{"compound": "amorphous HfO2 with 6.7 OH/nm²", "system": "reaction O-H* + HfCp(NMe2)3 → O-Hf(C5H5)(NMe2)2* + HNMe2 (HfCp(NMe2)3 = (cyclopentadienyl)tris(dimethylamido)hafnium) at a full inhibitor layer of 1,2,4-triazole (bound by triazole + OH* → C2H2N3* + H2O; 4.2 per nm²), less one molecule per cell,, 1.19 nm² cell", "method": "HSE06-D3(BJ)//r²SCAN+rVV10", "remark": "not checked against measurements; a surface atom is drawn up, over an unknown barrier; one patch of a glass that a learned potential made", "reaction energy (from the separated reactants to the adsorbed products) [eV]": -1.15, "reaction energy (from the separated reactants to the separated products) [eV]": -0.78}
{"compound": "bare TiN(100)", "system": "reaction [C3H4F3S]* + MoO2Cl2 → Cl* + [C3H4F3S]MoO2Cl at a full inhibitor layer of CF3C2H4SH (bound by CF3C2H4SH → C3H4SF3* + ½ H2; 5.6 per nm²), less one molecule per cell,, 1.78 nm² cell", "method": "optB88-vdW//r²SCAN+rVV10", "remark": "not checked against measurements", "reaction energy (from the separated reactants to the adsorbed products) [eV]": -0.35}
{"compound": "amorphous Si3N4 with 4.3 NH2 and 4.3 NH per nm²", "system": "reaction N-H* + HfCl4 → N-HfCl3* + HCl at a full inhibitor layer of (3-aminopropyl)triethoxysilane (bound by APTES → SiC9H22NO3* + H*; 1.7 per nm²), 1.16 nm² cell", "method": "r²SCAN+rVV10", "remark": "not checked against measurements; its edge-sharing tetrahedra may be unusually reactive; one patch of a glass that a learned potential made; other bonds change too; the reference layer relaxed to a lower form; the slab has a lower form", "reaction energy (from the separated reactants to the adsorbed products) [eV]": -0.90, "reaction energy (from the separated reactants to the separated products) [eV]": -0.06}
{"compound": "W (110), bare", "system": "reaction SiMe2(tBu)(NMe2) → C8H20NSi* + H* (by C-H scission; SiMe2(tBu)(NMe2) = (tert-butyl)(dimethylamino)dimethylsilane), 1.13 nm² cell", "method": "r²SCAN+rVV10", "remark": "not checked against measurements", "reaction energy (from the separated reactants to the adsorbed products, with the surface annealed) [eV]": -2.43}
{"compound": "amorphous SiO2 with 4.1 OH/nm²", "system": "reaction O-[C3H9Si]* + Y(MeCp)3 → O-Y(MeCp)2* + [C3H9Si]MeCp (Y(MeCp)3 = tris(methylcyclopentadienyl)yttrium) at a full inhibitor layer of (dimethylamino)trimethylsilane (bound by SiMe3(NMe2) + H* → SiC3H9* + C2H7N; 2.8 per nm²), 1.45 nm² cell", "method": "HSE06-D3(BJ)//r²SCAN+rVV10", "remark": "not checked against measurements; a spectator ligand has slipped on or left its metal; one patch of a glass that a learned potential made; the slab has a lower form", "reaction energy (from the separated reactants to the adsorbed products) [eV]": 2.44}
{"compound": "a-MoO3 with 4.1 OH/nm² (Mo native oxide model)", "system": "reaction O-H* + Hf(NMe2)4 → O-Hf(NMe2)3* + HNMe2 (Hf(NMe2)4 = tetrakis(dimethylamido)hafnium) at a full inhibitor layer of 3-hexyne (bound by hexyne + H* → C6H11*; 2.7 per nm²), less one molecule per cell,, 1.46 nm² cell", "method": "r²SCAN+rVV10", "remark": "not checked against measurements; a surface atom is drawn up, over an unknown barrier; one patch of a glass that a learned potential made", "reaction energy (from the separated reactants to the adsorbed products) [eV]": -2.13, "reaction energy (from the separated reactants to the separated products) [eV]": -1.35}
{"compound": "Si0.5Ge0.5(100)(2×1) at 1 ML H coverage (one H on each dimer atom)", "system": "reaction Ge-H* + MoF6 → Ge-F* + MoHF5, 1.22 nm² cell", "method": "r²SCAN+rVV10", "remark": "not checked against measurements; one random arrangement of the alloy", "reaction energy (from the separated reactants to the adsorbed products) [eV]": 0.13, "reaction energy (from the separated reactants to the separated products) [eV]": 0.94, "desorption energy of the gaseous product [eV]": 0.81}
{"compound": "Mo (110), bare", "system": "reaction WCl5 → WCl* + Cl* + Cl* + Cl* + Cl*, 1.12 nm² cell", "method": "rev-vdW-DF2//r²SCAN+rVV10", "remark": "not checked against measurements", "reaction energy (from the separated reactants to the adsorbed products) [eV]": -7.86}
{"compound": "bare Cu(111)", "system": "reaction Mn(EtCp)2 → C14H17Mn* + H* (by C-H scission; Mn(EtCp)2 = bis(ethylcyclopentadienyl)manganese), 0.88 nm² cell", "method": "r²SCAN+rVV10", "remark": "not checked against measurements; the gas's spin state is unsure", "reaction energy (from the separated reactants to the adsorbed products) [eV]": -1.17}
{"compound": "bare Ru(0001)", "system": "reaction Ru(tmm)(CO)3 → Ru(tmm)(CO)2* + CO* (Ru(tmm)(CO)3 = tricarbonyl(trimethylenemethane)ruthenium) at a full inhibitor layer of CF3C2H4SH (bound by CF3C2H4SH → C3H4SF3* + ½ H2; 5.7 per nm²), less one molecule per cell,, 1.57 nm² cell", "method": "optB88-vdW//r²SCAN+rVV10", "remark": "not checked against measurements; the inhibitors move aside, over an unknown barrier; the reference layer relaxed to a lower form", "reaction energy (from the separated reactants to the adsorbed products) [eV]": -0.51}